Simulation summary

A neutral Mg antisite on the Sn site in tetragonal MgAu2Sn (P4/mmm, no. 123) (supercell size: 32 atoms) was studied in hybrid DFT (HSE06), where its density of states within about 0.4 eV of the Fermi level equals 0.279 states/eV per atom. rhombohedral Sr2RuAgO6 (R3, no. 146) was studied in HISS, where its calculated widest gap near the Fermi level equals 1.611 eV, its calculated gap between filled and empty levels equals 1.611 eV and its largest spin moment on one atom equals 1.714 μB. Within r2SCAN+rVV10, CsCl-type LaIn is found to have a density of states within about 0.4 eV of the Fermi level of 0.592 states/eV per atom. Within DFT (r2SCAN), C substituting for O (next to 2 Ag) in Ba2AgO3 (Immm) (1 in 15) is found to have a substitution energy of 7.07 eV.